LiLuOS in P4/nmm / DFT (PBEsol) (remark: doubtful) / m_h* (harmonic average over directions): 0.662 m_e
Y3Sc2GaN6 in Cmmm / hybrid DFT (HSE06) / calculated minimum vertical band gap: 1.498 eV
MgCdZn2S4 in I-42m, uniaxially strained by -1.5% along [110] / r2SCAN+D3(BJ) / calculated minimum vertical band gap: 2.574 eV
Ra3SrO4 in Cmmm / DFT (PBEsol) (remark: without LO-TO splitting) / ω_max(Γ): 400 cm-1
Y3Mg2Al in P4/mmm, on the lattice of Y3Ag2Al / rev-vdW-DF2 / calculated bandgap: 0.00 eV
Mg5S4Te in R3m / DFT (PBEsol) / m_h* (harmonic average over directions): 0.443 m_e / shear modulus (VRH average): 15.80 GPa / E_VRH: 43.01 GPa / c11: 76.42 GPa / c12: 43.11 GPa
Zn5S2Se2Te in Imm2 / M08-SO / calculated minimum vertical band gap: 3.708 eV
Ca2ThS4 in Cmmm, -3% uniaxial strain along [001] / PBE0+SOC / calculated bandgap: 3.91 eV
YCrSi in P4/nmm / hybrid DFT (HSE06) (remark: not the ground state; doubtful; without LO-TO splitting) / ω_max(Γ): 399 cm-1
BeZn3S4 in P-43m / r2SCAN+D3(BJ)-ATM / volume per atom: 18.0 Å³ per atom
gamma-GaSe in R3m / BEEF-vdW (remark: doubtful: the differences between the cells may be largely numerical noise or rounding) / lowest optical-branch frequency at the BZ center (negative for an imaginary mode): 38.26 cm-1
Co7Al in Fm-3m / DFT (LDA) / average DOS within approximately ±0.2 eV of the Fermi level: 1.473 states/eV per atom / near-E_F spin polarization: -57.07 % / maximum atom-resolved spin moment: 1.415 μ_B
KSbF6 in R-3 / SevenNet-0 (machine-learned potential) / incompressibility: 13 GPa
Sc3O in P63/mcm / DFT (PBEsol) (remark: without LO-TO splitting) / ω_max(Γ): 551 cm-1
ScYPtGa in Amm2 / DFT (LDA) / average DOS within approximately ±0.2 eV of the Fermi level: 0.733 states/eV per atom / mean Fermi speed: 3.164 10⁵ m/s
Ca2SrCl6 in P-62m, in the unit cell of Ca2SrBr6 / DFT (r2SCAN) / calculated bandgap: 4.93 eV
LiPd2H in Fd-3m / optB88-vdW / E_form: -0.14 eV/atom
Rb2LuSbTe4 in P2/m / DFT (r2SCAN) / density: 5.476 g/cc / average nearest-neighbor distance: 3.213 Å / a-axis lattice constant: 7.810 Å / b-axis lattice constant: 4.478 Å / lattice parameter c: 8.859 Å / lattice angle β of the conventional cell: 106.8 °
GaBP2 in R3m, +0.5% (10-10) biaxial strain / mBJ / calculated bandgap: 1.15 eV
KBC in P6_3/mmc / PET-OMAD-S (machine-learned potential) / incompressibility: 112 GPa
Y2Pt2Ag in Immm / r2SCAN+rVV10 / average DOS within approximately ±0.2 eV of the Fermi level: 0.489 states/eV per atom
FeZn2Cu in P4/mmm / DFT (r2SCAN) / density: 8.281 g/cc / average nearest-neighbor distance: 2.588 Å / a-axis lattice constant: 2.622 Å / lattice parameter c: 7.294 Å / mean bond length between the Zn site and its 12 nearest neighbours: 2.608 Å
Hf3Sn2S5Se5 in P3m1 / r2SCAN+D3(BJ) / a-axis lattice constant: 3.710 Å / lattice parameter c: 30.36 Å / density: 6.094 g/cc / average nearest-neighbor distance: 2.608 Å
In3AlS6 in Cm, in the unit cell of In3AlSe6 / HSE06+D3(BJ) / calculated minimum vertical band gap: 2.013 eV